Q: What does rev-vdW-DF2 give for the CH3C(CH3)N adsorbate on the Co/Si-terminated CoSi(100) facet?
A: The shortest interfacial N–Si bond, adsorbate N to surface Si is 1.79 Å, the shortest interfacial N–Co bond, adsorbate N to surface Co is 1.95 Å, the internal C-C bond length of the adsorbate is 1.50 Å and the intramolecular C–N bond length of the adsorbed species is 1.29 Å.